Simulation summary

Formula; Case; Method; Remark; Density of atomic contacts across the interface between film-side O and electrode-side Pt [per nm²]; min. contact length (film O to electrode Pt) [Å]; Interatomic distance averaged over O(film)···Pt(electrode) contacts [Å]; Density of atomic contacts across the interface between film-side Hf and electrode-side Pt [per nm²]; min. contact length (film Hf to electrode Pt) [Å]; Interatomic distance averaged over Hf(film)···Pt(electrode) contacts [Å]
metal-ferroelectric-metal stack of (111)-oriented Pca2_1 Hf0.5Zr0.5O2 and Pt(111) electrodes at zero bias; 6 cation planes thick, ordered alloy, fcc Pt strained to fit the film, abrupt single-domain model, polarization counted from cubic fluorite, with W in place of all the outermost cations and 1 O added for each outermost cation at its top interface, polarized toward the top interface, at the interface that the polarization points away from; r²SCAN+rVV10; "not checked against measurements; an electrode reconstructed; the film became distorted at an interface"; 6.6; 2.02; 2.13; 13.3; 3.04; 3.45